At the GGA-PBEsol level, CaZrTi2O7 [No. 5] shows a mh* (harmonic average over directions) of 1.974 m₀. According to r²SCAN, Be2HgSe3 [Cc] has a mh* (harmonic average over directions) of 0.423 m₀. At the AK13 level, ordered Cd0.75Mg0.125Zn0.125S0.75Se0.25 [No. 42] (+1.2% biaxial strain in the (010) plane) shows a mh* (harmonic average over directions) of 0.674 m₀. At the GGA-PBEsol level, YBiO4 [No. 141] (remark: doubtful) shows a mh* (harmonic average over directions) of 1.548 m₀.